Computed values

Calculations on Mo at the Hf position in m-HfO<sub>2</sub> (charge -2, spin 1, about C1 symmetry, nucleus: O with 3 Hf at 2.11 to 2.19 Å and 1 Mo at 2.36 Å, 2.36 Å from the atom with the most spin) with HSE06 hybrid DFT (remark: this charge is never the stable one) yield a smallest-magnitude principal value of the ¹⁷O hyperfine tensor of -3.32 MHz, an intermediate-magnitude principal value of the ¹⁷O hyperfine tensor of -5.67 MHz, a ¹⁷O principal hyperfine coupling constant (largest in magnitude) of -7.15 MHz and an A<sub>iso</sub>^core(¹⁷O) of 0.70 MHz.

Calculations on the C interstitial in α-quartz SiO<sub>2</sub> (P3<sub>2</sub>21) (charge +1, spin 1/2, about C1 symmetry, nucleus: O with 2 Si at 1.58 to 1.63 Å, 3.57 Å from the atom with the most spin) with HSE06 hybrid DFT (remark: a lower, rearranged state exists) yield a smallest-magnitude principal value of the ¹⁷O hyperfine tensor of -3.07 MHz, an intermediate-magnitude principal value of the ¹⁷O hyperfine tensor of -3.22 MHz, a ¹⁷O principal hyperfine coupling constant (largest in magnitude) of -17.6 MHz and an A<sub>iso</sub>^core(¹⁷O) of 3.68 MHz.

With HSE06 hybrid DFT, we obtain for the H interstitial in monoclinic ZrO<sub>2</sub> (P2<sub>1</sub>/c) (charge 0, spin 1/2, about C1 symmetry, nucleus: O with 4 Zr at 2.15 to 2.29 Å, 2.15 Å from the atom with the most spin) (remark: this charge is never the stable one) a smallest-magnitude principal value of the ¹⁷O hyperfine tensor of 6.10 MHz, an intermediate-magnitude principal value of the ¹⁷O hyperfine tensor of 8.37 MHz, a ¹⁷O principal hyperfine coupling constant (largest in magnitude) of -12.4 MHz and an A<sub>iso</sub>^core(¹⁷O) of 3.22 MHz.

With HSE06 hybrid DFT, we obtain for the C interstitial in alpha-Al<sub>2</sub>O<sub>3</sub> (charge +3, spin 1/2, about C1 symmetry, nucleus: O with 4 Al at 1.85 to 2.01 Å, 2.49 Å from the atom with the most spin) (remark: a lower, rearranged state exists) a smallest-magnitude principal value of the ¹⁷O hyperfine tensor of -8.91 MHz, an intermediate-magnitude principal value of the ¹⁷O hyperfine tensor of -8.92 MHz, a ¹⁷O principal hyperfine coupling constant (largest in magnitude) of -26.6 MHz and an A<sub>iso</sub>^core(¹⁷O) of 4.27 MHz.

With HSE06 hybrid DFT, we obtain for N on O's site next to N on O's site in wurtzite ZnO (P63mc) (charge -1, spin 1/2, about Cs symmetry, nucleus: O with 4 Zn at 1.97 to 2.00 Å, 3.25 Å from the atom with the most spin, mean of 2 alike) a smallest-magnitude principal value of the ¹⁷O hyperfine tensor of -1.02 MHz, an intermediate-magnitude principal value of the ¹⁷O hyperfine tensor of -1.05 MHz, a ¹⁷O principal hyperfine coupling constant (largest in magnitude) of -8.85 MHz and an A<sub>iso</sub>^core(¹⁷O) of 2.13 MHz.